First-principles data

Formula	Symmetry	Method	Energy relative to the P1 order [meV/atom]
MgGaAlS3Se	Cm, monoclinic	PBEsol	15.80